DFT results

Q: What does r2SCAN ΔSCF on r2SCAN+rVV10 geometries give for a surface Si atom (bonded to 3 N, and to N of the adsorbate; 0.2 Å below the adsorbate-free surface's top heavy atom; one of 3 alike) beside intact adsorbed Hf(NEtMe)4 on bare β-Si3N4(0001) (coverage 0.67 per nm²) (remark: its lab check passed, but had no case like this; the surface is metastable, as it has a lower form; partly dissociated, with a bond stretched by over 18%)?
A: The Si 2p3/2 core-level binding energy (CLBE, from the surface's pre-adsorption vacuum level, aligned to one measured peak) is 107.07 eV, the binding energy offset of the silicon 2p3/2 photoemission peak from the substrate's own peak is 0.26 eV, the initial-state term of ΔEB(Si 2p3/2) relative to the substrate line is 0.34 eV and the relaxation contribution to the Si 2p3/2 chemical shift with respect to the substrate peak is -0.08 eV.